DFT results

Compound, Case, Theory, Remark, "O 1s binding energy shift in the initial-state approximation, relative to the O mean in the pristine film [eV]", Initial-state chemical shift of the O 1s XPS binding energy from the same atom's defect-free value [eV]
In-Zn-O in the amorphous phase (In:Zn at. ratio 1:5), "O atom (bonded to 1 In and 3 Zn; 2.95 Å from the defect) at interstitial H (charge -1; as a hydroxyl; nearest metals Zn at 2.5 Å, Zn at 2.5 Å, Zn at 2.5 Å, Zn at 2.6 Å and Zn at 3.1 Å)", r2SCAN meta-GGA, "not checked against measurements; a learned potential made the glass; it may ionize in a larger cell; metals trap two of the electrons, and in HSE06 such forms are almost never as stable as charge +1; without the cell's charged background, about 0.2 eV higher per unit of positive charge; with the core hole its sign may differ", -0.18, -0.07
amorphous In₂O₃, "O atom (neighbours In at 2.01 Å (which has 5 O), In at 2.08 Å (5 O), In at 2.09 Å (5 O); 2.44 Å from the defect) at an O vacancy (charge +2; the missing O was bonded to 3 In; nearest metals In at 2.1 Å, In at 2.2 Å, In at 2.4 Å, In at 2.8 Å and In at 3.3 Å)", r2SCAN meta-GGA, "not checked against measurements; a learned potential made the glass; without the cell's charged background, about 0.2 eV higher per unit of positive charge; with the core hole its sign may differ", 0.11, 0.81
amorphous In-Ga-Zn-O (In:Ga:Zn = 2:1:2), "O atom (bonded to 2 In, 1 Ga and 1 Zn; 2.64 Å from the defect) at an O vacancy (charge 0; the missing O was bonded to 2 In and 2 Ga; nearest metals In at 1.9 Å, Ga at 2.1 Å, Ga at 2.2 Å, In at 2.4 Å and Zn at 2.9 Å)", r2SCAN meta-GGA, not checked against measurements; a learned potential made the glass; it may ionize in a larger cell; with the core hole its sign may differ, 0.98, 0.30
Ga-Zn-O in the amorphous phase (Ga:Zn at. ratio 5:1), "O atom (bonded to 3 Ga; 2.19 Å from the defect) at an O vacancy with one H 2.9 Å away (charge -1; as H on metal; the missing O was bonded to 3 Ga; the metals nearest to the vacant site are Ga at 1.6 Å, Ga at 1.6 Å, Ga at 2.1 Å, Ga at 3.4 Å and Ga at 3.4 Å)", r2SCAN meta-GGA, "not checked against measurements; a learned potential made the glass; metals trap two of the electrons; without the cell's charged background, about 0.2 eV higher per unit of positive charge; with the core hole its sign may differ", 0.27, 0.24
In-Zn-O in the amorphous phase (In:Zn at. ratio 1:3), "O atom (bonded to 1 In and 3 Zn; 3.50 Å from the defect) at an O vacancy (charge 0; the missing O was bonded to 1 In and 3 Zn; nearest metals In at 1.7 Å, Zn at 1.8 Å, Zn at 2.1 Å, Zn at 2.5 Å and In at 3.3 Å)", r2SCAN meta-GGA, not checked against measurements; a learned potential made the glass; it may ionize in a larger cell; with the core hole its sign may differ, 0.19, 0.10
amorphous InGaZnO₄, "O atom (bonded to 1 In, 1 Ga and 2 Zn; 2.78 Å from the defect) at an O vacancy with one H 2.7 Å away (charge -1; as H on metal; the missing O was bonded to 1 In and 3 Zn; the metals nearest to the vacant site are In at 1.4 Å, Zn at 2.2 Å, Zn at 2.4 Å, Zn at 3.0 Å and In at 3.2 Å)", r2SCAN meta-GGA, "not checked against measurements; a learned potential made the glass; metals trap two of the electrons, and in HSE06 such forms are almost never as stable as charge +1; includes a lasting rearrangement of the glass; without the cell's charged background, about 0.2 eV higher per unit of positive charge; with the core hole its sign may differ", 0.04, -0.13
amorphous In-Ga-Zn-O (In:Ga:Zn = 2:1:3), "O atom (bonded to 2 In and 1 Zn; 3.24 Å from the defect) at interstitial H (charge -1; as H on metal; nearest metals Zn at 1.7 Å, In at 1.8 Å, Zn at 2.7 Å, Zn at 2.8 Å and Zn at 3.0 Å)", r2SCAN meta-GGA, "not checked against measurements; a learned potential made the glass; usually not the lowest form at this charge; includes a lasting rearrangement of the glass; without the cell's charged background, about 0.2 eV higher per unit of positive charge; with the core hole its sign may differ", -0.57, -0.06
amorphous In-Ga-Zn-O (In:Ga:Zn = 3:1:1), "O atom (bonded to 1 In and 2 Ga; 2.95 Å from the defect) at an O vacancy (charge 0; the missing O was bonded to 2 In and 1 Ga; nearest metals In at 1.4 Å, Ga at 1.8 Å, In at 2.9 Å, In at 3.3 Å and Zn at 3.5 Å)", r2SCAN meta-GGA, not checked against measurements; a learned potential made the glass; includes a lasting rearrangement of the glass; with the core hole its sign may differ, -0.04, 0.30
amorphous In-Ga-Zn-O (In:Ga:Zn = 4:1:1), "O atom (bonded to 1 In and 3 Zn; 3.38 Å from the defect) at an O vacancy with one H 4.2 Å away (charge -1; as H on metal; the missing O was bonded to 1 In and 2 Ga; the metals nearest to the vacant site are Zn at 1.7 Å, In at 1.8 Å, In at 2.3 Å, In at 2.4 Å and Ga at 3.5 Å)", r2SCAN meta-GGA, "not checked against measurements; a learned potential made the glass; metals trap two of the electrons, and in HSE06 such forms are almost never as stable as charge +1; without the cell's charged background, about 0.2 eV higher per unit of positive charge; with the core hole its sign may differ", 0.22, -0.22
amorphous Ga₂O₃, "O atom (bonded to 4 Ga; to 3 Ga without the defect; 2.60 Å from the defect) at an O vacancy holding two H (charge +2; as one H on metal and a hydroxyl; the missing O was bonded to 3 Ga; nearest metals Ga at 1.8 Å, Ga at 1.8 Å, Ga at 2.3 Å, Ga at 2.9 Å and Ga at 3.3 Å)", r2SCAN meta-GGA, "not checked against measurements; a learned potential made the glass; without the cell's charged background, about 0.2 eV higher per unit of positive charge; with the core hole its sign may differ", 0.62, 0.75
In-Ga-O in the amorphous phase (In:Ga at. ratio 1:5), "O atom (neighbours Ga at 1.89 Å (which has 4 O), Ga at 1.95 Å (5 O), Ga at 2.13 Å (5 O), In at 2.64 Å (6 O); 1.8 Å from the defect) at an O vacancy (charge +2; the missing O was bonded to 3 Ga; nearest metals Ga at 1.9 Å, Ga at 1.9 Å, Ga at 2.0 Å, Ga at 3.5 Å and Ga at 3.6 Å)", r2SCAN meta-GGA, "not checked against measurements; a learned potential made the glass; without the cell's charged background, about 0.2 eV higher per unit of positive charge; with the core hole its sign may differ", 0.66, 0.93
In-Zn-O in the amorphous phase (In:Zn at. ratio 5:1), "O atom (neighbours In at 2.10 Å (which has 5 O), In at 2.22 Å (6 O), In at 2.28 Å (6 O), In at 2.31 Å (5 O); 2.45 Å from the defect) at an O vacancy holding one H (charge +1; as H on metal; the missing O was bonded to 3 In and 1 Zn; nearest metals In at 1.8 Å, In at 2.0 Å, Zn at 2.2 Å, In at 2.4 Å and In at 3.4 Å)", r2SCAN meta-GGA, "not checked against measurements; a learned potential made the glass; includes a lasting rearrangement of the glass; without the cell's charged background, about 0.2 eV higher per unit of positive charge; with the core hole its sign may differ", 0.17, 0.53
Ga-Zn-O in the amorphous phase (Ga:Zn at. ratio 2:1), "O atom (bonded to 2 Ga and 1 Zn; 3.32 Å from the defect) at interstitial H (charge -1; as a hydroxyl; nearest metals Zn at 2.4 Å, Ga at 2.4 Å, Ga at 2.4 Å, Zn at 2.5 Å and Ga at 2.6 Å)", r2SCAN meta-GGA, "not checked against measurements; a learned potential made the glass; metals trap two of the electrons; includes a lasting rearrangement of the glass; without the cell's charged background, about 0.2 eV higher per unit of positive charge; with the core hole its sign may differ", 0.10, 0.40
In-Zn-O in the amorphous phase (In:Zn at. ratio 1:2), "O atom (bonded to 1 In and 3 Zn; 2.88 Å from the defect) at an O vacancy holding one H (charge -1; as H on metal; the missing O was bonded to 2 In and 2 Zn; nearest metals Zn at 1.9 Å, In at 1.9 Å, Zn at 2.4 Å, In at 2.6 Å and Zn at 3.0 Å)", r2SCAN meta-GGA, "not checked against measurements; a learned potential made the glass; it may ionize in a larger cell; metals trap two of the electrons, and in HSE06 such forms are almost never as stable as charge +1; without the cell's charged background, about 0.2 eV higher per unit of positive charge; with the core hole its sign may differ", -0.29, 0.05
amorphous In-Ga-Zn-O (In:Ga:Zn = 3:2:1), "O atom (bonded to 2 In and 1 Ga; 3.08 Å from the defect) at interstitial H (charge +1; as a hydroxyl; nearest metals Ga at 2.4 Å, In at 2.5 Å, In at 2.8 Å, In at 2.9 Å and In at 3.0 Å)", r2SCAN meta-GGA, "not checked against measurements; a learned potential made the glass; without the cell's charged background, about 0.2 eV higher per unit of positive charge; with the core hole its sign may differ", -0.19, 0.12
amorphous In-Ga-Zn-O (In:Ga:Zn = 1:1:2), "O atom (bonded to 1 In, 1 Ga and 2 Zn; 3.01 Å from the defect) at interstitial H (charge -1; as a hydroxyl; nearest metals Zn at 2.4 Å, Zn at 2.5 Å, Zn at 2.6 Å, Zn at 2.7 Å and In at 2.8 Å)", r2SCAN meta-GGA, "not checked against measurements; a learned potential made the glass; it may ionize in a larger cell; metals trap two of the electrons, and in HSE06 such forms are almost never as stable as charge +1; without the cell's charged background, about 0.2 eV higher per unit of positive charge; with the core hole its sign may differ", 0.33, -0.11